Formula & Symmetry & System & Theory & Remark & Result \\
\hline
a-SiO$_{2}$ (4.1 Si-CH$_{3}$/nm²) & - & surface C atom (bonded to 3 H, and to C of the adsorbate; 2.2 Å above the adsorbate-free surface's top heavy atom) beside reacted hexafluorobutadiene (split into C5H3F5 (with CH3 from the slab, with no bond to the surface) and F (on Si)), 0.69 nm⁻² coverage & r2SCAN+rVV10 & one small patch, and a learned potential made the glass; other products may be lower & C–H bond length 1.09 angstrom; surface–adsorbate C–C bond distance 1.50 angstrom \\
amorphous In-Zn-O with In:Zn = 1:2 & - & O atom (bonded to 2 In and 2 Zn; 3.68 Å from the defect) at an O vacancy (charge +2; the missing O was bonded to 1 In and 3 Zn; nearest metals Zn at 2.0 Å, Zn at 2.2 Å, In at 2.4 Å, Zn at 2.7 Å and Zn at 3.3 Å) & LAK on r2SCAN geometries & such values missed their lab check; a learned potential made the glass; includes a lasting rearrangement of the glass & ¹⁷O quadrupole coupling constant (C_Q) 1.90 MHz \\
NiAl intermetallic & Pm$\bar{3}$m, #221 & Hf-on-Ni substitution (Hf$_{Ni}$) & DFT (r2SCAN) & not checked against measurements & relative formation energy of Hf (most stable site = 0) under extreme Ni-rich conditions, at which a native defect forms at no energy cost 3.19 eV; relative formation energy of Hf (most stable site = 0) under extreme Al-rich conditions, at which a native defect forms at no energy cost 1.13 eV; relative formation energy of Hf (most stable site = 0) at chemical potentials midway between the two limits 2.16 eV \\
6L-WSe$_{2}$ in the AbA–BcB–CaC–AbA–BcB–CaC stacking configuration & - & registry given bottom first, anions in caps & r2SCAN+rVV10 & not checked against measurements & fraction of the VBM state localized on layer 6 from the bottom 16 %; conduction band minimum at 0.56 of the way along Γ–K relative to the top vacuum level -3.977 eV; contribution of layer 1 from the bottom to the conduction band minimum 23 %; contribution of layer 2 from the bottom to the conduction band minimum 38 %; contribution of layer 3 from the bottom to the conduction band minimum 26 %; contribution of layer 4 from the bottom to the conduction band minimum 10 % \\
pristine anatase TiO$_{2}$(101) & - & etch step CCl4(g) → CCl3 (near the surface, with no covalent bond to it) + Cl (on 1 Ti), where the CCl3 is held as a cation (CCl4 breaking its C-Cl bond), surface area of 1.16 nm² per cell & r2SCAN+rVV10 & the saddle may be that of another motion & QTAIM charge of the reacting Ti atom in the transition state 2.32 e; QTAIM charge of the reacting O atom in the transition state -1.08 e; QTAIM charge of the reacting C atom in the transition state 0.48 e; QTAIM charge of the reacting Cl atom in the transition state -0.65 e \\
*Ta(NH$_{2}$)Br + *H → *Ta(NH$_{2}$) + *HBr step over N-terminated ε-phase TaN(10$\bar{1}$1) & - & - & optB88-vdW//rev-vdW-DF2 & this method puts whole depositions too far uphill & reaction energy E$_{rxn}$, non-interacting separate adsorbates 2.91 eV \\
L21 Cu$_{2}$InZr & - & at the r2SCAN equilibrium geometry & LAK + Boltzmann transport with a constant mean free path & not checked against measurements & three-axis-averaged transverse orbital Δρ/ρ(0) at Bℓ = 100 T nm (ℓ the mean free path) 0.19 %; three-axis-averaged transverse orbital Δρ/ρ(0) at Bℓ = 1000 T nm (ℓ the mean free path) 11 %; longitudinal orbital MR (three-axis average, field × mean free path = 100 T nm) 0.27 %; longitudinal orbital MR (three-axis average, field × mean free path = 1000 T nm) 14 % \\
a-HfO$_{2}$ with a surface OH coverage of 6.7 per nm² & - & HfCl4 adsorbed on a full inhibitor layer of benzenethiol (bound by PhSH + OH* → C6H5S* + H2O; 4.2 per nm²), less one molecule per cell,, A = 1.19 nm² per cell & transition-state theory on HSE06-D3(BJ)//r2SCAN+rVV10 & not checked against measurements; one patch of a glass that a learned potential made; with estimated vibrations & Arrhenius activation energy of molecular desorption at 250 °C 1.48 eV; log10(k$_{des}$/s⁻¹) for molecular desorption at 150 °C 0.9; log10(k$_{des}$/s⁻¹) for molecular desorption at 250 °C 4.3; log10(k$_{des}$/s⁻¹) for molecular desorption at 350 °C 6.6 \\
gas-phase dissociation AlMe3(py)⁻ → AlMe2(py)⁻ + CH3 & - & py: pyridine & ωB97M-V//ωB97X-D3(BJ) & not checked against measurements; a ground state's spin is unsure; spin-contaminated & dissociation energy D_0 3.68 eV \\
wurtzite-type Al$_{0.67}$Sc$_{0.33}$N with lanthanum substituted on 16.7% of the cation sites & - & (0001) film, +1% biaxial strain, one Al$_{24}$Sc$_{16}$La$_{8}$N$_{48}$ SQS & r2SCAN+rVV10 & - & mean Z* of N normal to the c axis -3.01 e; mean Z*$_{33}$ of N (3 ∥ c) -3.14 e \\
an isolated pair of neutral Ar and K atoms & - & lowest electronic state found & scalar-relativistic r2SCAN & - & energy of the next electron configuration found above the lowest at 0.15 Å separation 0.60 eV; energy of the next electron configuration found above the lowest at 0.25 Å separation 0.62 eV; energy of the next electron configuration found above the lowest at 0.3 Å separation 0.79 eV; energy of the next electron configuration found above the lowest at 0.35 Å separation 0.58 eV; energy of the next electron configuration found above the lowest at 0.4 Å separation 0.32 eV; energy of the next electron configuration found above the lowest at 0.5 Å separation 0.53 eV \\
amorphous In-Ga-O with In:Ga = 1:5 & - & O atom (bonded to 2 In and 1 Ga; 3.59 Å from the defect) at an O vacancy (charge 0; the missing O was bonded to 2 In and 2 Ga; nearest metals In at 2.0 Å, In at 2.0 Å, Ga at 2.1 Å, Ga at 2.5 Å and Ga at 3.1 Å) & HSE06 on r2SCAN geometries & such values missed their lab check; a learned potential made the glass & ¹⁷O quadrupole coupling constant (C_Q) 5.93 MHz \\
the gas-phase reaction RuI4 → RuI3 + I & - & - & PBE0-D3(BJ) & - & Ru-I bond distance to the departing ligand in the reactant complex 2.485 angstrom; total Wiberg-Mayer bond index to the leaving ligand 0.97; relaxed force constant of the bond that breaks 207 N/m; net charge on the dissociating ligand in the undissociated reactant from Bader analysis -0.12 e; bond snapping energy (electronic, unrelaxed fragments) 244 kJ mol⁻¹ \\
initially bare Cu(111), after adsorbing 9.1 H per nm² & - & removal of one surface atom as CuH(g), 0.66 nm² cell & rev-vdW-DF2//r2SCAN+rVV10 & not checked against measurements; an upper bound & ΔE$_{rem}$ (minimum over sites found, any ligands supplied by the surface) 3.65 eV \\
gaseous Ti(HCOO)Cl3 & - & - & ωB97X-D3(BJ) & - & dipole moment 2.71 D \\
CN$_{4}$Si$_{2}$ & Aea2, #41 & Ge-on-C substitution (Ge$_{C}$) & DFT (r2SCAN) & - & Q$_{Bader}$(Ge), q = 0 1.67 e; Q$_{Bader}$(Ge), q = -1 1.31 e; Q$_{Bader}$(Ge), q = -2 1.03 e \\
amorphous In-Ga-Zn oxide (In:Ga:Zn = 2:2:1) & - & In atom (with a share of the trapped electrons; neighbours O at 2.06, 2.13 and 2.32 Å; nearest metal In at 2.83 Å; 2.84 Å from the defect) at interstitial H (charge -1; as a hydroxyl; nearest metals Ga at 2.4 Å, Zn at 2.4 Å, Ga at 2.6 Å, In at 2.8 Å and Zn at 2.9 Å) & LAK on r2SCAN geometries & such values missed their lab check, which had only other elements; a learned potential made the glass; it may ionize in a larger cell; metals trap two of the electrons, and in HSE06 such forms are almost never as stable as charge +1 & C_Q(¹¹⁵In) -362 MHz; quadrupolar asymmetry parameter η$_{Q}$ 0.79 \\
the gas-phase reaction SiMe3(OEt) + NH3 → SiMe3(NH2) + EtOH & - & - & r2SCAN-D4//PBE0-D3(BJ) & not checked against measurements & heat of reaction at 298 K (ΔH, negative if exothermic) 52.8 kJ mol⁻¹ \\
the (30-35)[1-210] symmetric tilt grain boundary in hcp Ru & - & - & DFT (r2SCAN) & this method missed its lab check & excess energy of the grain boundary per unit area 1.743 J/m2; excess volume per unit interface area 0.18 angstrom \\
glassy HfF$_{4}$ & - & reaction Hf* + F* + CH3OH(g) → Hf(OCH3)* + HF(g) at a top Hf atom (originally bonded to 6 F), surface area of 1.39 nm² per cell & ωB97M-V//r2SCAN+rVV10 & not checked against measurements; one site of one small amorphous model & reaction energy ΔE for taking up the ligand 0.01 eV \\
β-ZrF$_{4}$(100) bearing one additional ZrF$_{4}$ unit & - & reaction ZrCl* + 3 F* → ZrF3Cl(g) at the added Zr atom (originally bonded to 6 F), surface area of 1.54 nm² per cell & r2SCAN+rVV10 & not checked against measurements & desorption energy (E$_{des}$) of the etch product 1.96 eV \\
dissociation of adsorbed SiBrCH$_{3}$ into adsorbed CH$_{3}$ and SiBr on the Si-terminated (112) surface of tetragonal MoSi$_{2}$ & - & - & r2SCAN+rVV10//rev-vdW-DF2 & the same calculation in rev-vdW-DF2 missed its lab check; the surface itself rearranges & barrier height from the adsorbed reactant to the transition state 1.22 eV \\
clean GaAs(110) & - & surface Ga atom (bonded to 3 As, and to N of the adsorbate; 0.1 Å below the adsorbate-free surface's top heavy atom; one of 2 alike) beside the adsorbed product of the step Hf(NMe2)4 → Hf(NMe2)3* + NMe2*, 0.74 nm⁻² coverage & r2SCAN+rVV10 & the product may have lower forms & shortest Ga-As bond distance 2.46 angstrom; maximum Ga–As bond length 2.57 angstrom; Ga–N bond length to the adsorbate 1.87 angstrom \\
reaction Rh(acac)(cod)* → Rh(cyclo[CH2CH2CHCHCH2CHCHCH])(acac)* + H* on Rh(111) precovered with 1.3 acac per nm² & - & 1.57 nm² cell, acac: acetylacetonate, cod: 1,5-cyclooctadiene & RPBE//rev-vdW-DF2 & any barrier to entering the layer is left out & transition-state energy relative to the gas-phase reactant 2.59 eV \\
amorphous In-Zn oxide (In:Zn = 1:1) & - & O atom (bonded to 1 In and 3 Zn; 3.10 Å from the defect) at an O vacancy holding one H (charge +1; as H on metal; the missing O was bonded to 1 In and 3 Zn; nearest metals Zn at 1.9 Å, Zn at 2.0 Å, Zn at 2.2 Å, In at 2.4 Å and Zn at 3.0 Å) & LAK on r2SCAN geometries & such values missed their lab check; a learned potential made the glass & ¹⁷O quadrupole coupling constant (C_Q) 2.38 MHz \\
unsupported 6-cation-layer ZrO$_{2}$ (110) slab cleaved from the tetragonal P42/nmc phase & - & 3.6 × 3.6 × 5.2 Å cell setting, 1×2 lateral supercell, adsorbate-free, no symmetry breaking allowed & one-shot HSE06 on r2SCAN+rVV10 orbitals and geometries & this method missed its lab check; keeps its phase only while its symmetry is held; the k-mesh can miss a band edge & average bulk-referenced IP of the two surfaces 9.12 eV \\
tungsten silicide (W$_{5}$Si$_{3}$) & I4/mcm, #140 & - & RPBE//rev-vdW-DF2 & not checked against measurements & harmonic formation free energy at 200 °C -0.158 eV per atom; harmonic formation free energy at 300 °C -0.160 eV per atom; harmonic formation free energy at 400 °C -0.162 eV per atom \\
amorphous InGaZnO$_{4}$ surface with 6.9 OH nm⁻² & - & etch step *Ga + *OH + HF(g) + HF(g) → *Ga-F + HF(g) + H2O(g) (HF turning OH into H2O, with a second HF as the proton's relay, with its F going to Ga), surface area of 1.16 nm² per cell & r2SCAN+rVV10 & one patch of a glass that a learned potential made; the saddle covers only a later part of the step; the surface is metastable, as it has a lower form & ΔZPE from the path's initial state to the transition state 0.02 eV; zero-point energy correction to the transition-state energy, relative to the separated reactants 0.18 eV \\
gaseous SiMe(NMe2)3⁺ & - & doublet, cation of: tris(dimethylamino)(methyl)silane & ωB97X-D3(BJ) & - & Hirshfeld charge on Si 0.49 e; q$_{Hirshfeld}$(CH₃) -0.01 e; minimum Hirshfeld charge of any NMe2 ligand 0.01 e; maximum Hirshfeld group charge q(NMe2) of an individual dimethylamido ligand 0.25 e; integrated spin density on the Si atom (Hirshfeld partitioning) 0.01; Hirshfeld spin population ρ$_{s}$(CH₃) 0.00 \\
the gas-phase reaction Te(nPr)2 → Te(nPr) + nPr & - & - & a collision-limit estimate on PBE0-D3(BJ) & not checked against measurements & upper bound on log10(k∞/s⁻¹) at 200 °C -3.1; upper bound on log10(k∞/s⁻¹) at 300 °C 1.0; upper bound on log10(k∞/s⁻¹) at 400 °C 3.9 \\
4-layer stack of InSe in AbbA BccB AbbA BccB stacking & - & notation starts at the bottom, capitals mark anions, charge added by symmetric dual gating, carriers thermalized at 300 K, structure kept fixed, step is the potential change from the lower vacuum to the upper, each extrapolated to the plane centered between the outermost atoms & rev-vdW-DF2 with spin-orbit coupling & the same calculation in r2SCAN+rVV10 missed its lab check & out-of-plane potential step at hole sheet concentration p$_{s}$ = 3×10¹³ cm⁻² -6.7 mV; out-of-plane potential step at hole sheet concentration p$_{s}$ = 1×10¹³ cm⁻² -7.6 mV; out-of-plane potential step at hole sheet concentration p$_{s}$ = 0.3×10¹³ cm⁻² -8.3 mV; potential jump at n = p = 0 -8.7 mV; Δφ (0.3×10¹³ electrons/cm²) -8.5 mV; Δφ (1×10¹³ electrons/cm²) -8.0 mV \\
the gas-phase dissociative electron attachment e⁻ + VMe3 → VMe2⁻ + CH3 & - & - & CCSD(T)//ωB97X-D3(BJ) & not checked against measurements & thermochemical threshold at 0 K 1.71 eV \\